Simulation summary

AlMoFe in P-3m1 by MACE-MPA-0 (machine-learned potential) (remark: not the ground state) → bulk modulus 187 GPa
HgTi2Cl4 in C2/m, pressure: 1 GPa by PET-OMAD-S+D3(BJ) (machine-learned potential) → lowest optical phonon at the zone centre (negative if imaginary) 19.09 cm⁻¹
NaCrTiS4 in Cm by DFT (r2SCAN) (remark: without LO-TO splitting) → highest zone-center phonon frequency 387 cm-1
CoTaGe in P4/nmm, +1.5% [001] uniaxial strain by SevenNet-l3i5 (machine-learned potential) → lowest optical phonon at the zone centre (negative if imaginary) 73.47 cm⁻¹
BiSc2NaO6 in R3 by hybrid DFT (HSE06) → calculated smallest direct gap 3.533 eV
Ge7C in Cm by DFT-PBEsol → density of states within about 0.2 eV of the Fermi level 0.076 states/eV per atom
W4S3Se5 in P3m1 by r²SCAN+D3(BJ) → formation energy -0.8 eV/atom
Sr2CaS3 in P-3m1 by DFT (r2SCAN) → bulk modulus 55 GPa
Ag3ZnPt4La2 in C222 by DFT-PBEsol → density of states within about 0.2 eV of the Fermi level 0.378 states/eV per atom
TiHfMg2O6 in R3, -1.5% [0001] uniaxial strain by DFT-PBEsol → calculated band gap 3.7 eV
TlPbCsCl6 in P312 by r²SCAN+SOC → calculated band gap 2.4 eV
Cs2Li3At5 in C2/m, +1.2% biaxial strain in the (100) plane by hybrid DFT (HSE06) → lattice constant a 17.10 Å, lattice constant b 4.922 Å, lattice constant c 11.46 Å, density 5.093 g/cm³, mean distance to the nearest neighbour 3.095 Å, shortest distance from At to its first shell of neighbours 2.807 Å
TaSi in Pnma, -0.5% uniaxial strain along [001] by SevenNet-0 (machine-learned potential) → energy relative to the unstrained cell 0.215 meV/atom, uniaxial stress, positive in tension -0.894 GPa
ε-Ti2N, -0.75% [110] uniaxial strain by DFT-PBEsol → density of states within about 0.2 eV of the Fermi level 0.481 states/eV per atom, energy relative to the unstrained cell 0.859 meV/atom, uniaxial stress, positive in tension -3.022 GPa
AlZn2LiO4 in I-42m by hybrid DFT (HSE06) → calculated smallest direct gap 4.321 eV
NiMoTi2 in P4/mmm by WC → density of states within about 0.2 eV of the Fermi level 0.936 states/eV per atom, mean Fermi velocity 2.919 10⁵ m/s
CdGaAlSeS2Te in P1 by DFT (r2SCAN) → density 4.364 g/cm³, mean distance to the nearest neighbour 2.383 Å, lattice constant a 5.737 Å, lattice constant b 5.967 Å, lattice constant c 6.604 Å, mean distance from the Cd site to its 4 nearest neighbours 2.660 Å
SnSe2 in R-3m by HISS → calculated band gap 1.2 eV; vs expt.: SnSe2 (phase not stated): band gap 1.0 eV (indirect, bulk)
D022-GaMn3, -2% [001] uniaxial strain by DFT (r2SCAN) → mean transverse strain 0.611 %
beta-SrSi2 in I41/amd by DFT-PBEsol → density of states within about 0.2 eV of the Fermi level 0.288 states/eV per atom, Drude plasma energy (mean over directions) 3.582 eV, Drude plasma energy (in the basal plane) 3.900 eV, resistivity times mean free path, ρλ (mean over directions) 24.94 10⁻¹⁶ Ω m², resistivity times mean free path, ρλ (in the basal plane) 21.71 10⁻¹⁶ Ω m², resistivity times mean free path, ρλ (along c) 35.48 10⁻¹⁶ Ω m²
Ga3AlN3As in Pm, +2.4% biaxial strain in the (001) plane, other dimensions held by SevenNet-0 (machine-learned potential) (remark: without LO-TO splitting) → highest zone-center phonon frequency 485 cm-1
In4N2PAs in I-4, under biaxial strain of -1.5% in the (001) plane by DFT (r2SCAN) → strain normal to the (001) plane 1.869 %
Pb2SnBr6 in R-3m, at 3 GPa by r²SCAN+rVV10 (remark: without LO-TO splitting) → highest zone-center phonon frequency 179 cm-1
BaCu2GeS4 in P3121, +0.8% biaxial strain in the (0001) plane by DFT-PBEsol → energy relative to the unstrained cell 0.942 meV/atom, mean in-plane stress, positive in tension 0.892 GPa
TiS3 in Cmcm by rVV10 → lowest optical phonon at the zone centre (negative if imaginary) 67.32 cm⁻¹
NaNCO in R3m, pressure: 10 GPa by DFT (r2SCAN) → change in volume -18.89 %
Ta3Al2 in P4/mbm by PET-MAD-S 1.6 (machine-learned potential) (remark: without LO-TO splitting) → highest zone-center phonon frequency 505 cm-1
WTiCdO6 in P312 by DFT (LDA) → calculated band gap 2.6 eV
TaAlGe in P4/nmm by hybrid DFT (HSE06) → density of states within about 0.2 eV of the Fermi level 0.349 states/eV per atom
AlGaO2 in R-3m by DFT (r2SCAN) → lowest optical phonon at the zone centre (negative if imaginary) 120.5 cm⁻¹
Sn2Ge3Si3 in Cmm2 by PET-MAD-S 1.6 (machine-learned potential) → bulk modulus 64 GPa
CdSiPBi in I212121, +1.2% [010] uniaxial strain by DFT (r2SCAN) (remark: without LO-TO splitting) → highest zone-center phonon frequency 414 cm-1